Calculated properties

We ran r2SCAN meta-GGA on rhodium zinc boride (Rh6Zn2B) (Fm-3m, #225) and found that its shortest Rh–B distance is 2.02 Å and its shortest Rh–Zn distance is 2.76 Å.